First-principles data

diamond cubic Si [Fd-3m], Au on Si's site next to Ga on Si's site, charge +1, spin 1/2, about Cs symmetry, nucleus: Si with 3 Si at 2.34 to 2.36 Å and 1 Au at 2.42 Å, with the most spin
functional: DD-PBE0 on HSE06 geometries
remark: the isotropic part lacks core polarization
isotropic part of the ²⁹Si hyperfine tensor: -53.6 MHz
axial component b of the ²⁹Si hyperfine tensor (A∥ = a + 2b): -25.4 MHz

3C-SiC [F-43m, No. 216], cobalt on the silicon site (CoSi), 3C polytype, charge 0, spin 1/2, about Cs symmetry, nucleus: Si with 4 C at 1.86 to 1.89 Å, 3.13 Å from the atom with the most spin
functional: PBEsol on HSE06 geometries
remark: another electronic state than HSE06's; the isotropic part lacks core polarization
isotropic part of the ²⁹Si hyperfine tensor: -11.8 MHz
axial component b of the ²⁹Si hyperfine tensor (A∥ = a + 2b): -1.25 MHz

alpha-quartz SiO2, lithium-aluminum pair (Li_i–Al_Si), charge +1, spin 1/2, about C1 symmetry, nucleus: Si with 4 O at 1.59 to 1.69 Å, 1.69 Å from the atom with the most spin
functional: r²SCAN on HSE06 geometries
remark: HSE06, which gave the structure, may spread the hole too far; the isotropic part lacks core polarization
isotropic part of the ²⁹Si hyperfine tensor: 27.7 MHz
axial component b of the ²⁹Si hyperfine tensor (A∥ = a + 2b): 0.40 MHz

hafnon (HfSiO4), hydrogen-boron pair (H_i–B_Si), charge -1, spin 1/2, about C1 symmetry, nucleus: Si with 4 O at 1.65 to 1.69 Å, 2.49 Å from the atom with the most spin
functional: r²SCAN on HSE06 geometries
remark: this charge is never the stable one; the isotropic part lacks core polarization
isotropic part of the ²⁹Si hyperfine tensor: -106 MHz
axial component b of the ²⁹Si hyperfine tensor (A∥ = a + 2b): -15.3 MHz

β-Si3N4 [P63/m], Si on N's site next to Si on N's site, charge -1, spin 1/2, on the N site with 3 Si at a mean 1.73 Å and the N site with 3 Si at a mean 1.73 Å, about C1 symmetry, nucleus: Si with 3 N at 1.75 to 1.81 Å and 1 Si at 2.17 Å, with the most spin
functional: r²SCAN on HSE06 geometries
remark: this charge is never the stable one; the isotropic part lacks core polarization
isotropic part of the ²⁹Si hyperfine tensor: -91.4 MHz
axial component b of the ²⁹Si hyperfine tensor (A∥ = a + 2b): -18.7 MHz

zinc-blende SiGe [F-43m], vanadium (V, which isn't a vacancy) on Si's site, an ordered alloy, charge -1, spin 1, about Td symmetry, nucleus: Si with 4 Ge at 2.39 to 2.40 Å, 7.87 Å from the atom with the most spin, mean of 12 alike
functional: DD-PBE0 on HSE06 geometries
remark: the isotropic part lacks core polarization
isotropic part of the ²⁹Si hyperfine tensor: 0.66 MHz
axial component b of the ²⁹Si hyperfine tensor (A∥ = a + 2b): 0.17 MHz